formula; symmetry; case; measured; functional; bulk modulus [GPa]
Al4SbAs3; P-43m, #215; -; -; PET-OMat-S (machine-learned potential); 62
PbCdSTe; Pmmn, #59; -; -; PET-OMAD-S (machine-learned potential); 54
LiIn; Pm-3m, #221; -; bulk modulus 46 GPa (β-brass type, high-pressure phase, zero-pressure value from fit); PBE; 31
Au; Fm-3m; -; bulk modulus 173.2 GPa (fcc, 293 K); LAK; 100
MnCdC2O6; R-3, #148; on the lattice of MnFeC2O6; -; PBEsol; 167
InB2N3; Cmc2_1, #36; -; -; PBEsol; 263
SnSi5; P3m1; -; -; PET-OMat-S (machine-learned potential); 74
face-centered cubic Ir; -; -; bulk modulus 370.37 GPa (cubic, 298 K); PBE; 351